According to HSE06 + transition-state theory with a kT/h prefactor, a regular O atom near the interface of SiO2 on 4H-SiC(1-100) (1.3 Å into the amorphous SiO2 from interface 2, total charge +1, reaction: H in a bond of the channel → H on the interface's O) (remark: one path at one site in one model; the bonds that change differ from those named; not checked against measurements) has a base-10 logarithm of the zero-point-corrected forward rate in s⁻¹ at 125 °C of 2.6, a base-10 logarithm of the zero-point-corrected forward rate in s⁻¹ at 400 °C of 7.0, a log10(k_reverse [s⁻¹]) at 125 °C, incl. ZPE of -7.3 and a log10(k_reverse [s⁻¹]) at 400 °C, incl. ZPE of 1.2.